With HSE, we obtain for Tc on Ga's site in β-Ga2O3 (C2/m) (charge +1, spin 3/2, on the Ga site with 6 O at a mean 2.00 Å, about Cs symmetry, nucleus: Ga with 4 O at 1.82 to 1.86 Å, 3.38 Å from the atom with the most spin, mean of 2 alike, the higher in isotropic coupling's size of 2 such) (remark: the isotropic part lacks core polarization) an isotropic hyperfine parameter a(⁶⁹Ga) of 16.7 MHz and a b(⁶⁹Ga) (axial hf term, A∥ = a + 2b) of 1.25 MHz.
Calculations on the reaction Si2H6* → SiH3SiH2* + H* on Rh(211) precovered with 5.6 Cl per nm² (1.07 nm² cell) with r2SCAN+rVV10//rev-vdW-DF2 (remark: the same calculation in rev-vdW-DF2 missed its lab check on clean surfaces' barriers; a bond is so stretched that an adsorbate may be little more than its pieces; an adsorbed state may be short-lived; the saddle has no imaginary mode on a rigid slab; the saddle is mainly another motion than the bond's breaking; the slab's lower magnetic state isn't used) yield a reverse Ea relative to isolated adsorbed products of 2.60 eV.
With r²SCAN, we obtain for an O vacancy with added F near the interface of amorphous HfO2 on amorphous InGa3Zn2O8 (0.7 Å into the amorphous InGa3Zn2O8 from interface 1) (remark: one site in one model; a nearby site is lower; a lower state of another sort isn't counted; a lower structure may be missing; not checked against measurements) a binding energy (positive if bound) relative to interstitial F 5.4 Å into the amorphous InGa3Zn2O8, Fermi level at the VBM of amorphous InGa3Zn2O8 of 1.12 eV.
Calculations on the band of the Hf-O stretch of OH bonded to Hf (mixed with the bend of OH bonded to Hf; the higher in wavenumber of 2 such; one mode per cell) at the reacting site before the step Hf-O-H* + HfCl4 → Hf-O-HfCl3* + HCl (earlier: HfCl4 binds at O-H and loses Cl as HCl, then H2O replaces the grafted group's Cl with OH, releasing HCl (three times)) on α-cristobalite SiO2(101) surface with 4.9 single silanol groups per nm² (slab model with a cell area of 1.6 nm²) with GGA-PBEsol (remark: such values missed their lab check in r2SCAN+rVV10; less sure, as it couples to atoms that were held) yield a harmonic frequency of 618 cm-1.
Calculations on Pt incorporated on the Si sublattice (Pt_Si) in 3C-carborundum (3C polytype, charge -1, spin 3/2, about Td symmetry, nucleus: Si with 4 C at 1.87 to 1.89 Å, 6.17 Å from the atom with the most spin, mean of 12 alike) with DD-PBE0 on HSE06 geometries (remark: the isotropic part lacks core polarization) yield a Fermi-contact hyperfine coupling a for silicon-29 of -0.57 MHz and an anisotropic part b of the silicon-29 hyperfine interaction (where A∥ = a + 2b) of -0.27 MHz.
Calculations on platinum monosilicide (No. 62) (MnP structure with b < a < c, sheared on the (010) plane in the [001] direction, remaining stresses relaxed to zero) with GGA-PBEsol (remark: not checked against measurements; in r2SCAN the structure is unstable, or nearly so, even before it's strained; earlier instabilities weren't tested) yield a shear strain (engineering) at peak stress of 16.2 %.
With HSE, we obtain for praseodymium-doped HfO2 in the polar Pca2_1 phase, Pr on 18.8% of cation sites with compensating V_O on 4.69% of O sites (cell and ions relaxed to zero stress, single Hf26Pr6O61 SQS cell) (remark: not checked against measurements; the polar phase is strongly distorted; 4f levels left out) a calculated energy gap (counting any defect levels) of 5.19 eV.
With ωB97M-V//r2SCAN+rVV10 with a CCSD(T) cluster correction, we obtain for the etch step H2O2(g) → H2O (near the surface, with no covalent bond to it) + O (on a further C and a further H), with the surface's C-H parted (the first reaction of H2O2 near the C-C back bond of (*C)2(*CH)CH) on diamond(100)-(2×1), with one H on each dimer atom (1.01 nm² cell) (remark: not checked against measurements) an adsorption energy before reaction (negative if bound) of -0.22 eV and a reaction energy from the separated reactants to the product of -3.22 eV.